DFT results

compound  symmetry  case  functional  result
rhombohedral Sc₂SbS (112̄0) surface  R3m  3.7 Å thin film  hybrid DFT (HSE06)  work function 3.87 eV
tetragonal BaCoSi (100) surface  P4/nmm  7.8 Å thin film  GAM  average DOS within approximately ±0.2 eV of the Fermi level 0.782 states/eV per atom; spin polarization P close to the Fermi level 22.93 %; largest local magnetic moment (spin contribution) 0.110 Bohr magnetons
tetragonal SnSi₄  I4̄m2  V_Sn⁰, periodic cell with 30 atoms  DFT (r2SCAN)  average outward relaxation of the first-neighbor shell around the defect -0.448 Å; largest displacement magnitude among host-lattice atoms 0.632 Å
tetragonal Ti₄TaCo₅  P4/mmm  -  BEEF-vdW  average DOS within approximately ±0.2 eV of the Fermi level 0.915 states/eV per atom; spin polarization P close to the Fermi level 46.18 %; largest local magnetic moment (spin contribution) 1.202 Bohr magnetons